First-principles data

Task: estimate the PBEsol on HSE06 geometries result for the S–Zr complex (S$_\text{N}$–Zr$_\text{Al}$) in wurtzite AlN (charge -1, spin 1/2, about C1 symmetry, nucleus: Al with 3 N at 1.85 to 1.87 Å and 1 S at 2.18 Å, 3.77 Å from the atom with the most spin) (remark: the ground state is unsure; the isotropic part lacks core polarization).
Answer: isotropic ²⁷Al hyperfine coupling a 19.6 MHz and axial ²⁷Al hyperfine coupling b (A∥ = a + 2b) 1.93 MHz

Task: estimate the r2SCAN on HSE06 geometries result for the vacancy–H complex (Vac$_\text{Al}$–H$_\text{i}$) in θ-Al$_2$O$_3$ (charge 0, spin 1, on the Al site with 4 O at a mean 1.77 Å, about C1 symmetry, nucleus: Al with 6 O at 1.81 to 1.97 Å, part of the defect, 3.53 Å from the atom with the most spin) (remark: the isotropic part lacks core polarization).
Answer: isotropic ²⁷Al hyperfine coupling a -10.7 MHz and axial ²⁷Al hyperfine coupling b (A∥ = a + 2b) 0.31 MHz